r2SCAN gives a neutral O interstitial in BaRu2BP [I4mm] (25-atom cell) an average DOS within approximately ±0.4 eV of the Fermi level of 0.281 states/eV per atom.

PET-OMat-S (machine-learned potential) gives Sr3Ca15Bi2Te16 [P1, #1] (close pair) a pair binding energy (negative = bound) of -0.071 eV.

PBEsol+D3(BJ) gives the (11-20) surface of NaLiBe2P2 [P-3m1] (5.5 Å film) a valence band maximum below the vacuum level of 4.68 eV.

HSE06 predicts that a (100)-oriented film of SrMgPd (about 8 Å thick, with Ni for the outermost Pd) has a calculated E_gap of 0.00 eV.

HSE06 gives KCaAs [P4/nmm, #129] a mean atomic volume of 33.6 Å3/atom.

HSE06 predicts that P substituting for O (site 2 of 3) in KLaTi2O6 [Imm2] (1 in 24) has a calculated maximum gap around the Fermi energy of 1.834 eV, a calculated occupied-unoccupied gap of 1.834 eV, a total spin moment per cell of 1 Bohr magnetons and a maximum local spin moment of 0.483 Bohr magnetons.

PBEsol gives CdC4N2H4Cl2 [C2/m] a calculated maximum gap around the Fermi energy of 2.378 eV and a calculated occupied-unoccupied gap of 2.378 eV.

PBEsol predicts that In6AlGaPtO8 [F-43m, #216] has a mean atomic volume of 14.6 Å3/atom.

PBEsol predicts that the (101) face of Y5AgIn4 [P4/mmm, #123] (10.5 Å film) has a surface formation energy of 1.32 J/m2.

PBEsol predicts that the (110) surface of Ta4MoCr [P4/mmm] (4.5 Å film) (remark: doubtful) has an average DOS within approximately ±0.2 eV of the Fermi level of 1.328 states/eV per atom.

PBEsol gives a (100)-oriented film of AuCu2Zn (about 8 Å thick, with Hg for the outermost Au) a vacuum work function of 4.57 eV.

LDA gives Y3Mn2Ge7 [P2/m, #10] an average DOS within approximately ±0.4 eV of the Fermi level of 0.596 states/eV per atom.

HISS predicts that a cobalt-on-nickel substitution in Ni4AgIn [F-43m, #216] (1 in 16) has an average DOS within approximately ±0.4 eV of the Fermi level of 0.274 states/eV per atom, a spin polarization around the Fermi energy of -18.09 %, a total spin moment per cell of 13.31 Bohr magnetons and a maximum local spin moment of 1.805 Bohr magnetons.

HSE06 gives Sc4RhPt2Zn [R-3m] an average DOS within approximately ±0.2 eV of the Fermi level of 0.392 states/eV per atom.

r²SCAN+D4 gives Al2InGaTe2Se2 [Pm] (remark: doubtful: it includes the strain energy of another functional's geometry) an enthalpy of mixing ΔH_mix from the R3m end members In3GaTe2Se2 and Al3GaTe2Se2 of -11.03 meV/atom.

rev-vdW-DF2 predicts that the (010) face of BaAuSbSe3 [P2_1/m, #11] (8.1 Å film) has an electron affinity χ of 4.00 eV.

r2SCAN predicts that the (001) face of Hf2Zn3 [Cmcm, #63] (4.2 Å film) has an average DOS within approximately ±0.2 eV of the Fermi level of 1.190 states/eV per atom.

PBEsol predicts that a silicon-on-arsenic substitution (site 1 of 2) in Ga5N2As2Sb [R3m, #160] (1 in 8) (remark: doubtful: the moment doesn't fit the electron count, so bands are partly filled on this k-mesh) has a total spin moment per cell of 0.556 Bohr magnetons and a maximum local spin moment of 0.096 Bohr magnetons.

PBEsol gives a neutral vacancy on the lanthanum sublattice in LaTiSb2 [P4/nmm, #129] (32-atom cell, from the pure elements) (remark: doubtful) a defect formation energy of 3.94 eV.

PBEsol predicts that the (010) face of Sn3Ge2Si [Cm, #8] (4.3 Å film, hydrogen-capped) has a valence band maximum below the vacuum level of 4.92 eV.

r2SCAN predicts that Ir2Pd2Co3NiSi4 [Fmm2] has an incompressibility of 235 GPa.

r²SCAN+rVV10 gives Li substituting for In (site 1 of 2) in In3Te4 [R-3m] (1 in 12) a unit-cell parameter a of 4.256 angstrom, a c-axis lattice parameter of 40.93 angstrom, an average distance from the impurity site to the 6 nearest atoms of 3.000 angstrom and a relative change in mean atomic volume of -1.102 %.

PBEsol predicts that RbIn4I5 [I4/m, #87] has a m_h* (harmonic average over directions) of 0.453 m0, a G_H of 6.05 GPa, an E_VRH of 16.17 GPa, a C11 of 36.00 GPa and a C12 of 9.74 GPa.

r²SCAN+SOC gives HfTiBi [Pnma] (remark: doubtful: it includes the strain energy of another functional's geometry) a heat of formation of -0.17 eV/atom.

r2SCAN gives the (110) surface of FeCo2Ni2 [I4mm] (3.5 Å film) a vacuum work function of 4.61 eV.

PBEsol predicts that CdPdPt2O6 [Cmmm] has a calculated maximum gap around the Fermi energy of 0.427 eV and a calculated occupied-unoccupied gap of 0.427 eV.

r2SCAN gives neutral antisite antimony on the bromine sublattice in CsSrSbBr6 [P312, #149] (27-atom cell) a maximum change in position of a host atom of 1.081 angstrom.

rMS-RPBEl predicts that the (001) face of SrCaAuN [Cmcm, #63] (9.8 Å film) (remark: doubtful) has a vacuum work function of 2.80 eV.

r²SCAN+D3(BJ)-ATM gives a tin-on-arsenic substitution (site 2 of 2) in In3N2As [P3m1, #156] (1 in 6) (remark: doubtful: it includes the strain energy of another functional's geometry) a substitution energy of 1.35 eV.

PBEsol predicts that a scandium-on-tin substitution in Cu3Sn [P6_3/mmc, #194] (1 in 6) has an average DOS within approximately ±0.4 eV of the Fermi level of 0.314 states/eV per atom.

HSE06 gives a (100)-oriented film of PtZn3 (about 8 Å thick, with Ni for the outermost Pt) a calculated E_gap of 0.00 eV.

r2SCAN gives the (311) face of L12 FePd3 (3.5 Å film) a surface formation energy of 1.85 J/m2.